Simulation summary

compound & case & theory & remark & result \\
\hline
W-on-Hf substitutional defect near the amorphous HfO2/amorphous InGa3Zn2O8 heterointerface & 0.6 Å from interface 2 in a-HfO2, coordinated by 6 O & HSE06 hybrid DFT & one site in one model; this method missed its lab check & (+2/+1) charge transition level above the a-InGa3Zn2O8 VBM 2.76 eV; depth of the (+2/+1) defect level below the conduction band edge of amorphous InGa3Zn2O8 0.10 eV; (+2/+1) charge transition level above the a-HfO2 VBM 2.69 eV; depth of the (+2/+1) defect level below the conduction band edge of amorphous HfO2 2.86 eV \\
V_O + N near the interface of a-Al2O3 on a-InGa3Zn2O8 & within non-crystalline InGa3Zn2O8, 0.3 Å from interface no. 1 & TASK & one site in one model; the glass itself may hold the carrier; includes a wider rearrangement of the stack; the same calculation in HSE06 missed its lab check & (+2/0) charge transition level above the a-InGa3Zn2O8 VBM 0.90 eV \\